At the RPBE//rev-vdW-DF2 level, the reaction Ru(CH2CHCH2)2(cod)* → Ru(CH2CHCH2)2* + cod* on Ru(0001) precovered with 7.5 NH per nm² (1.59 nm² cell, cod: 1,5-cyclooctadiene) (remark: the layer has a lower arrangement that the search missed; the reactant is unbound in this method, so this means little) shows an E_a from the adsorbed reactant of 2.02 eV. At the HSE06 on r2SCAN geometries level, an O atom (bonded to 1 Ga and 2 Zn; 2.89 Å from the defect) at interstitial H (charge -1; as H on metal; nearest metals Zn at 1.6 Å, Zn at 1.6 Å, Ga at 2.7 Å, Ga at 3.0 Å and Ga at 3.4 Å) in amorphous Ga-Zn-O with Ga:Zn = 1:1 (remark: such values missed their lab check; a learned potential made the glass; usually not the lowest form at this charge; includes a lasting rearrangement of the glass) shows a ¹⁷O C_Q of 5.23 MHz. At the DFT-r2SCAN level, Au on B's site in ZrB2 [P6/mmm] shows a Bader charge on Au of -1.59 e, a μ(Au) of 0 μB, an Ω_rel of 18.3 Å³, a nearest Au–B separation of 2.08 angstrom and a nearest Au–Zr separation of 2.66 angstrom. At the DFT-HSE06 level, Sc on Hf's site near the interface of monoclinic HfO2(001) on amorphous SiO2 (1.1 Å into the monoclinic HfO2 from interface 2, at a site bonded to 7 O) (remark: one site in one model; a metastable level; this method missed its lab check) shows a Fermi level above the monoclinic HfO2 VBM at which charge states 0 and -1 have equal formation energy of 1.28 eV, an E_C(m-HfO2) − E(0/-1) of 4.41 eV, a (0/-1) charge transition level above the VBM of amorphous SiO2 of 1.88 eV and a thermodynamic transition level (0/-1), energy below the conduction band minimum of amorphous SiO2 of 5.59 eV. At the HISS level, the (V_Hf + V_O) complex in monoclinic hafnium oxide [P21/c, no. 14] (on the O site with 3 Hf neighbours at a mean 2.08 Å, net spin 1 μB at charge -1 and 0 μB at charge -2) (remark: one charge is never the lowest (negative U); such values missed their lab check) shows an emission bandwidth at 0 K for electron capture by a center of charge -1 of 0.61 eV. At the PBEsol with a finer k-mesh on r2SCAN+rVV10 geometries level, a tetragonal P4mm PbTiO3(001) slab between two Co-terminated CoAl(001) contacts held at the same potential (16 cation planes thick, ending in TiO2 below and PbO above, CsCl-type CoAl strained to fit the film, abrupt single-domain model, at the top electrode) (remark: the same calculation in r2SCAN+rVV10 missed its lab check; carriers spilled into the film in r2SCAN+rVV10, so barriers and fields reflect a pinned band edge, not the interface; sensitive to spin; includes any change in the interface's bonding) shows a change in the interfacial barrier E_C − E_F on ferroelectric switching (P away from minus toward the electrode) of 0.67 eV. According to ωB97M-V with measured sublimation enthalpies and rev-vdW-DF2's formation energy of the solid, the reaction 3 MoH2Cp2(g) + SiCl4(g) + 14 H2(g) → Mo3Si(s) + 15 C2H4(g) + 4 HCl(g) (remark: this method missed its lab check) has a ΔH_r at 298 K of 0.28 eV. According to ωB97M-V/SMD//B3LYP-D4, Ti–O bond cleavage in Ti(OH)3-OTi(OH)3 (a cluster model of TiO2) by OH⁻ in aqueous solution (2 further explicit waters, etchant at 1 mol/L, hydrolysis) (remark: this method missed its lab check; includes the metal's uptake of water; the metal may hold too few waters; forms with a further bridge, which can be much lower, were left out) has a relative electronic energy of the pre-reactive complex (separated reactants set to zero) of -140.9 kJ/mol, a ZPE-uncorrected electronic energy of the Ti–O scission saddle point relative to the separated-reactant limit of -96.3 kJ/mol and an E_el(product complex) − E_el(separated reactants) of -107.6 kJ/mol. At the r2SCAN-D4/SMD//B3LYP-D4 level, the Si–C bond-breaking reaction of SiF3-CH2Si(OH)3 (a cluster modeling SiC or SiCO) with F⁻ in water (3 further explicit waters, etchant at 1 mol/L, associative path) (remark: this method missed its lab check; the change with temperature is unreliable) shows a common logarithm of the transition-state theory (TST) rate per bond per second in 1 molar etchant at 80 °C of -3.3. At the r2SCAN+rVV10//rev-vdW-DF2 level, the reaction iPr-amd* → CH3CH(CH3)NC(CH2)NCH(CH3)CH3* + H* on Co/Si-terminated CoSi2(110) (iPr-amd: N,N'-diisopropylacetamidinate) (remark: not checked against measurements) shows a reaction energy with each species adsorbed separately of 0.19 eV. According to B3LYP-D4/C-PCM, the first intermediate on the water route, promoted by H3PO4, for aqueous cleavage of the Si–O bond of SiF3–OSi(OH)F2 (cluster model of SiO2) (3 further explicit waters, etchant at 1 mol/L, associative path; at this point: adduct) has a r(Si–O_leaving) of 1.639 angstrom. According to r2SCAN on HSE06 geometries, the (Ge_La + Y_La) complex in hexagonal lanthanum oxide [P-3m1, no. 164] (charge 0, spin 1/2, about Cs symmetry, nucleus: O with 1 Ge at 1.92 Å, 2 La at 2.47 Å and 1 Y at 2.51 Å, 1.92 Å from the atom with the most spin) (remark: this charge is never the stable one) has an oxygen-17 quadrupole coupling constant (QCC) of -4.53 MHz and a site spin magnetisation (Voronoi-cell integration) of 0.139 electrons. At the harmonic transition-state theory on optB88-vdW//rev-vdW-DF2 level, the reaction AlH3(N(CH3)3)* → AlH3* + N(CH3)3* on Al-terminated θ-CuAl2(001) precovered with 6.2 I per nm² (1.46 nm² cell) (remark: the same calculation in rev-vdW-DF2 missed its lab check on clean surfaces' barriers; the surface itself rearranges; any barrier to entering the layer is left out; no saddle, and the path may rise further; may be too fast, as any rise to the separated fragments isn't counted) shows a log10(s_r) at 300 °C, with s_r the reactive sticking coefficient without blocking by the layer of -4.6. At the r2SCAN-D4/SMD//B3LYP-D4 level, Si-H cleavage, SiH(GeH3)2-H cluster for SiGe, water assisted by NH3, aqueous (3 further explicit waters, etchant at 1 mol/L, associative path) (remark: this method missed its lab check; in ωB97M-V/SMD it lies below a neighboring minimum, so is no barrier from that side) shows a relative Gibbs energy of the third transition state (hydrogen transfer, 25 °C, separated reactants = 0) of 76.7 kJ/mol. At the DFT-HSE06 level, interstitial H near the SiO2/Si0.75Ge0.25(001) interface, with the Si0.75Ge0.25 strained to Si (5.4 Å into the amorphous SiO2 from interface 1, bonded to 1 O at charge +1, bonded to 1 Si at charge -1, Fermi level at the VBM of Si0.75Ge0.25, against H2 molecules) (remark: one site in one model; its depth differs with its charge; not checked against measurements) shows a formation energy for a defect charge of +1 of 1.46 eV. According to r2SCAN-D4/SMD//B3LYP-D4, the aqueous cleavage of the V-O bond of VO(OH)2-OVO(OH)2 (a cluster model of V2O5) by H2O2 (keeping its O-O bond) (3 further explicit waters, etchant at 1 mol/L, a path on which the metal first binds the new group) (remark: this method missed its lab check; the change with temperature is unreliable; the metal has fewer neighbors than in many solids, so may react far more easily than its film; the metal may hold too few waters; ωB97M-V's barriers on metals are below measured ones; forms with a further bridge, which can be much lower, were left out) has a common logarithm of the transition-state theory (TST) rate per bond per second in 1 molar etchant at 80 °C of 5.7.